1. CaSi2B2O8 (space group P21/c): an optimally tuned hybrid (PBE-based) calculated excess of the least direct gap over the band gap, by the optimally tuned hybrid 0.00 eV, tuned share of exact exchange at short range 36.8 %, spread of the Wannier function that it's tuned on 0.80 Å²
2. K2CdSiS4 (space group C222): HSEsol magnetic moment 0.00 μB per atom
3. RbTiSe2 (space group R-3m): DFT-r2SCAN volume 25.4 Å³ per atom
4. TaOBr3 (tantalum oxytribromide) (space group P42/mnm): DFT-HSE06 calculated least direct gap 3.32 eV
5. VReCl6 (space group R3), transition: Néel: r²SCAN linear response, mean field mean-field Néel temperature by linear response 530 K
6. LiAs2O3Cl (space group P6mm): r²SCAN+rVV10 volume 16.0 Å³ per atom
7. NaIn2PS2 (space group I-4m2): DFT-r2SCAN formation energy -0.82 eV per atom
8. Na2SnTeO6 (space group P21/c): DFT-r2SCAN density 5.65 g/cm³, energy above competing phases 43 meV/atom, cohesive energy 4.11 eV/atom